* Fe$_2$SrO$_4$ [No. 40]: PBE+U density 3.97 g/cm³
* Mo$_2$Tl$_3$K$_2$I$_{11}$ [No. 12]: r²SCAN+U magnetic moment 0.00 μB per atom